Simulation summary

Crystal, Space group, System, Functional, Remark, Result
"silicon (100) surface (2×1) whose dimers each carry one hydrogen atom and one OH group, with all the groups on the same side of the row", -, "surface O atom (bonded to Si, and to Sn of the adsorbate; level with the adsorbate-free surface's top heavy atom) beside the adsorbed product of the step O-H* + Sn(NMe2)4 → O-Sn(NMe2)3* + HNMe2, surface concentration Γ = 0.85 nm⁻²", r2SCAN on r2SCAN+rVV10 geometries, "the surface is metastable, as it has a lower form; the product may have lower forms", O Bader charge (ground state) -1.48 e; Bader charge of O with the core hole (hole charge included) -0.89 e
α-cristobalite SiO2 (101) with silanol number αOH = 4.9 nm⁻² (single silanols), -, "O atom (in C4H13N2OV; bonded to H and V; accepting 2 H bonds from O) of the adsorbed product of the step O-V(NMe2)3* + H2O → O-V(NMe2)2(OH)* + HNMe2 (earlier: V(NMe2)4 binds at O-H and loses NMe2 as HNMe2), surface concentration Γ = 0.61 nm⁻²", r2SCAN on r2SCAN+rVV10 geometries, the product may have lower forms, O Bader charge (ground state) -1.27 e; Bader charge of O with the core hole (hole charge included) -0.80 e; increase in the adsorbate's Bader electron population with the core hole (an overestimate of the charge transfer) 0.16
monoclinic HfO2, P21/c, "Si on Hf's site next to Ta on Hf's site, charge +1, atom: O with 1 Si at 1.70 Å and 3 Hf at 2.37 to 2.79 Å, 1.7 Å from the defect", r2SCAN, -, net Bader charge on O in the ground state -1.51 e; defect-induced change in the Bader charge on oxygen -0.16 e
GaN(0001) with 75% OH and 25% H2O on the top-layer Ga sites, -, "surface O atom (bonded to Ga, and to Si of the adsorbate; level with the adsorbate-free surface's top heavy atom) beside the adsorbed product of the step O-H* + Si2Cl6 → O-Si(SiCl3)Cl2* + HCl (SiCl3 = trichlorosilyl), surface concentration Γ = 0.95 nm⁻²", r2SCAN on r2SCAN+rVV10 geometries, "the slab has an unscreened polarization field; the surface is metastable, as it has a lower form; the product may have lower forms", O Bader charge (ground state) -1.50 e; Bader charge of O with the core hole (hole charge included) -0.86 e
"OH-terminated α-Al2O3(1-102) with terminal and bridging OH densities of 4.1 and 4.1 nm⁻², respectively", -, "O atom (bonded to C, and to Al of the surface; accepting an H bond from O) of intact adsorbed acetic acid, surface concentration Γ = 0.82 nm⁻²", r2SCAN on r2SCAN+rVV10 geometries, a bond of the surface opens, O Bader charge (ground state) -1.39 e; Bader charge of O with the core hole (hole charge included) -0.78 e; increase in the adsorbate's Bader electron population with the core hole (an overestimate of the charge transfer) 0.26
β-Ga2O3, -, "pair made of Ga-site Mg and Ga-site Sn (MgGa–SnGa), defect charge 0, Ga site with CN = 6, host d(Ga–O) = 1.94–2.07 Å", r2SCAN, -, "Q_O (Bader, single atom at r = 1.3 Å from the defect centre) -1.33 e; Q_O (Bader, single atom at r = 1.5 Å from the defect centre) -1.34 e; 2-atom average of the O net atomic charge (Bader) at 2.5 Å from the defect center -1.35 e; 2-atom average of the O net atomic charge (Bader) at 2.6 Å from the defect center -1.31 e; Q_Ga (Bader, single atom at r = 2.8 Å from the defect centre) 2.00 e; Q_O (Bader, single atom at r = 3.3 Å from the defect centre) -1.35 e"
"InGaZnO4 (amorphous, 6.9 surface OH per nm²)", -, "surface O atom (bonded to Ga and Zn, and to Sn of the adsorbate; 0.7 Å below the adsorbate-free surface's top heavy atom) beside the adsorbed product of the step O-Sn(NMe2)3* + H2O → O-Sn(NMe2)2(OH)* + HNMe2 (earlier: Sn(NMe2)4 binds at O-H and loses NMe2 as HNMe2), surface concentration Γ = 0.86 nm⁻²", r2SCAN on r2SCAN+rVV10 geometries, "one small patch, and a learned potential made the glass; the surface is metastable, as it has a lower form; the product may have lower forms", O Bader charge (ground state) -1.25 e; Bader charge of O with the core hole (hole charge included) -0.78 e
ordered Hf0.5Zr0.5O2, Pc, "pair made of Hf-site Ta and interstitial H (Ta_Hf–H_i), polar orthorhombic phase, alternating Hf/Zr (001) layers, charge state -2", r2SCAN, -, "3-atom average of the O net atomic charge (Bader) at 3.0 Å from the defect center -1.33 e; Q_O (Bader, single atom at r = 3.1 Å from the defect centre) -1.34 e; Q_O (Bader, single atom at r = 3.2 Å from the defect centre) -1.34 e; Q_O (Bader, single atom at r = 3.5 Å from the defect centre) -1.34 e; Q_O (Bader, single atom at r = 3.7 Å from the defect centre) -1.28 e; Q_Zr (Bader, single atom at r = 3.8 Å from the defect centre) 2.65 e"
bare (110)-oriented tantalum surface, -, "O atom (bonded to 3 Ta of the surface; one of 2 alike) of reacted O2 (split into 2 × O (on Ta)), surface concentration Γ = 0.81 nm⁻²", r2SCAN on r2SCAN+rVV10 geometries, other products may be lower, O Bader charge (ground state) -1.23 e; Bader charge of O with the core hole (hole charge included) -0.80 e; increase in the adsorbate's Bader electron population with the core hole (an overestimate of the charge transfer) 0.58
pristine wurtzite ZnO(10-10), -, "O atom (in C2H3O2; bonded to C, and to Zn of the surface; one of 2 alike) of reacted acetic acid (split into C2H3O2 (on Zn) and H (on O)), surface concentration Γ = 0.75 nm⁻²", r2SCAN on r2SCAN+rVV10 geometries, other products may be lower, O Bader charge (ground state) -1.24 e; Bader charge of O with the core hole (hole charge included) -0.72 e; increase in the adsorbate's Bader electron population with the core hole (an overestimate of the charge transfer) 0.20; highest minus lowest initial-state O 1s core-level shift (CLS) among like atoms 0.07 eV
MgO, Fm-3m, "Ga on Mg's site next to Li on Mg's site, charge 0", r2SCAN, -, 2-atom average of the O net atomic charge (Bader) at 1.5 Å from the defect center -1.57 e; mean Bader charge on the 2 O atoms in the lower-valued of 2 groups at 2.6 Å from the defect centre -1.66 e; average Bader charge of 2 O atoms 2.6 Å from the defect center (higher-valued of 2 types at that distance) -1.59 e; mean Bader charge on the 2 O atoms in the lower-valued of 2 groups at 3.3 Å from the defect centre -1.66 e; average Bader charge of 2 O atoms 3.3 Å from the defect center (higher-valued of 2 types at that distance) -1.60 e; 3-atom average of the Mg net atomic charge (Bader) at 3.9 Å from the defect center 1.67 e
bare (111)-oriented palladium surface, -, "O atom (bonded to H and C, and to Pd of the surface) of intact adsorbed iPrOH, surface concentration Γ = 0.95 nm⁻²", r2SCAN on r2SCAN+rVV10 geometries, -, O Bader charge (ground state) -1.15 e; Bader charge of O with the core hole (hole charge included) -0.78 e; increase in the adsorbate's Bader electron population with the core hole (an overestimate of the charge transfer) 0.38
monoclinic ZrO2, P21/c, "C on O's site next to La on Zr's site, charge -1, on the O site with 4 Zr at 2.15 to 2.27 Å, atom: O with 2 Zr at 1.99 to 2.10 Å and 1 La at 2.32 Å, 2.3 Å from the defect", r2SCAN, -, net Bader charge on O in the ground state -1.29 e; defect-induced change in the Bader charge on oxygen 0.01 e
cubic Sc2O3, Ia-3, "pair made of O-site F and O-site N (FO–NO), defect charge of 0", r2SCAN, -, "Q_O (Bader, single atom at r = 4.9 Å from the defect centre) -1.37 e; Q_O (Bader, single atom at r = 5.1 Å from the defect centre) -1.37 e"
tetragonal SrTiO3, I4/mcm, "Ti-site Ta (TaTi), charge +1, atom: O with 1 Ta at 1.97 Å, 1 Ti at 2.00 Å and 4 Sr at 2.67 to 2.94 Å, 2.0 Å from the defect", r2SCAN, -, net Bader charge on O in the ground state -1.32 e; defect-induced change in the Bader charge on oxygen -0.01 e
bare (111)-oriented iridium surface, -, "O atom (in C2CoNO3; bonded to C; O-C 1.14 Å) of reacted Co(CO)3(NO) (split into C2CoNO3 (on Ir) and CO (on Ir)), surface concentration Γ = 0.98 nm⁻²", r2SCAN on r2SCAN+rVV10 geometries, other products may be lower, O Bader charge (ground state) -1.10 e
alpha-quartz GeO2, P3121, "Al on Ge's site next to interstitial H, charge 0", r2SCAN, -, "Q_O (Bader, single atom at r = 4.0 Å from the defect centre) -1.26 e; Q_Ge (Bader, single atom at r = 4.1 Å from the defect centre) 2.51 e"
rhombohedral LaAlO3, R-3c, "Sb on Al's site, charge +2", r2SCAN, -, 6-atom average of the O net atomic charge (Bader) at 1.9 Å from the defect center -1.44 e; 8-atom average of the La net atomic charge (Bader) at 3.4 Å from the defect center 2.15 e; 3-atom average of the Al net atomic charge (Bader) at 3.8 Å from the defect center 2.52 e
unfunctionalized (0001) face of hexagonal La2O3, -, "O atom (in CHO2; bonded to C, and to 2 La of the surface) of reacted HCOOH (split into CHO2 (on La) and H (on O)), surface concentration Γ = 0.83 nm⁻²", r2SCAN on r2SCAN+rVV10 geometries, other products may be lower, O Bader charge (ground state) -1.29 e
cubic Y2O3, Ia-3, "pair made of Y-site Hf and the O vacancy (HfY–VO), defect charge -1, Y site with CN = 6, host d(Y–O) = 2.25–2.33 Å", r2SCAN, the vacancy's electrons may be shared out unevenly, "Q_O (Bader, single atom at r = 3.1 Å from the defect centre) -1.44 e; Q_Y (Bader, single atom at r = 3.2 Å from the defect centre) 1.82 e; Q_O (Bader, single atom at r = 3.4 Å from the defect centre) -1.48 e; Q_Y (Bader, single atom at r = 3.5 Å from the defect centre) 2.19 e; Q_O (Bader, single atom at r = 3.6 Å from the defect centre) -1.48 e; Q_O (Bader, single atom at r = 3.7 Å from the defect centre) -1.48 e"
bare (111)-oriented aluminum surface, -, "O atom (bonded to C, and to Al of the surface) of intact adsorbed HCOOH, surface concentration Γ = 0.91 nm⁻²", r2SCAN on r2SCAN+rVV10 geometries, -, O Bader charge (ground state) -1.38 e; Bader charge of O with the core hole (hole charge included) -0.83 e; increase in the adsorbate's Bader electron population with the core hole (an overestimate of the charge transfer) 0.42
OH-terminated anatase TiO2(001) (4.7 terminal OH nm⁻²), -, "surface O atom (bonded to Ti, and to Ti of the adsorbate; 0.1 Å above the adsorbate-free surface's top heavy atom) beside the adsorbed product of the step O-TiF3* + H2O → O-TiF2(OH)* + HF (earlier: TiF4 binds at O-H and loses F as HF), surface concentration Γ = 0.78 nm⁻²", r2SCAN on r2SCAN+rVV10 geometries, the real surface's full reconstruction is left out; the product may have lower forms, O Bader charge (ground state) -1.06 e; Bader charge of O with the core hole (hole charge included) -0.68 e
"germanium (100) surface (2×1) whose dimers each carry one hydrogen atom and one OH group, with all the groups on the same side of the row", -, "surface O atom (bonded to H and Ge, and to Hf of the adsorbate; level with the adsorbate-free surface's top heavy atom; one of 2 alike) beside intact adsorbed HfCl4, surface concentration Γ = 0.78 nm⁻²", r2SCAN on r2SCAN+rVV10 geometries, "at best metastable, as a reacted form is lower", O Bader charge (ground state) -1.29 e; Bader charge of O with the core hole (hole charge included) -0.82 e; highest minus lowest initial-state O 1s core-level shift (CLS) among like atoms 0.11 eV
surface-hydroxylated bixbyite-structured In2O3(111) bearing 3.4 bridge-bonded OH per nm², -, "surface O atom (bonded to H and In, and to Ga of the adsorbate; 0.8 Å above the adsorbate-free surface's top heavy atom) beside the adsorbed product of the step O-GaEt2* + H2O → O-GaEt(OH)* + C2H6 (earlier: GaEt3 binds at O-H and loses Et as C2H6), surface concentration Γ = 0.56 nm⁻²", r2SCAN on r2SCAN+rVV10 geometries, the product may have lower forms, O Bader charge (ground state) -1.28 e; Bader charge of O with the core hole (hole charge included) -0.85 e